compound & symmetry & case & method & remark & result \\
\hline
gas-phase reaction BH2(iBu) → BH + isobutane & - & - & PBE0-D3(BJ) & not checked against measurements & single-step enthalpy barrier at 298 K 383.9 kJ/mol; one-step activation entropy at 298 K and 1 bar 1 J/(mol K) \\
SiHCl on Si-terminated Mo$_{5}$Si$_{3}$(110) & - & - & RPBE//rev-vdW-DF2 & the same calculation in rev-vdW-DF2 missed its lab check & ΔE$_{f}$ (vs. SiH$_{4}$(g), HCl(g), H$_{2}$(g)) -1.17 eV \\
CoSi2 & Fm-3m & free-standing 1.12 nm thick (111) film, 11 atomic layers, both faces Si-terminated and cut 1.53 Å above the next Si layer, 300 K, current along [10-1] & r²SCAN & not checked against measurements & Sharvin conductance per width G$_{Sh}$/W at a Fermi-level offset of -0.2 eV 11.2 G₀/nm; Sharvin conductance per width G$_{Sh}$/W at a Fermi-level offset of -0.1 eV 10.1 G₀/nm; Sharvin conductance per width G$_{Sh}$/W at a Fermi-level offset of +0.1 eV 10.2 G₀/nm; Sharvin conductance per width G$_{Sh}$/W at a Fermi-level offset of +0.2 eV 10.0 G₀/nm \\
gaseous GeCl(OH)2 & - & name: chlorodihydroxogermanium & ωB97M-V//ωB97X-D3(BJ) & - & Ge 4s component of the MO emptied upon vertical ionization 28 %; O 2p component of the MO emptied upon vertical ionization 26 %; Ge 4p component of the MO emptied upon vertical ionization 23 %; Cl 3p component of the MO emptied upon vertical ionization 17 %; fraction of the orbital vacated by vertical ionization not spanned by the occupied free-atom shells 5 %; root-mean-square radius of the orbital emptied on vertical ionisation 1.8 Å \\